Within HSE06 on r²SCAN geometries, an O atom (bonded to 1 Ga and 3 Zn; to 1 Ga and 2 Zn without the defect; 3.55 Å from the defect) at an O vacancy holding one H (charge +1; as H on metal; the missing O was bonded to 1 Ga and 2 Zn; nearest metals Ga at 1.7 Å, Zn at 1.8 Å, Zn at 2.4 Å, Zn at 3.3 Å and Zn at 3.4 Å) in amorphous InGaZnO4 with a low mass density of 5.53 g cm⁻³ (remark: such values missed their lab check; a learned potential made the glass) is found to have an electric quadrupole coupling constant C_Q of the O-17 nucleus of 4.40 MHz.
Within HSE06 on r²SCAN+rVV10 geometries, an unsupported (011) nanosheet comprising 8 cationic layers of orthorhombic Pca21-HfO2 (polar axis c, with 1 × (O replaced by NH) on each face per 37 Å² cell) (remark: not checked against measurements; includes the effect of the field from its faces' net charge; it may have no barrier to the lower form; only metastable) is found to have a surface excess energy per unit area, averaged over the top and bottom surfaces and referenced to the crystal and free NH3 and H2O at 0 K of 2.143 J/m^2 and an E_rel w.r.t. bulk monoclinic P21/c, NH3(g) and H2O(g) at 0 K of 693.5 meV per cation.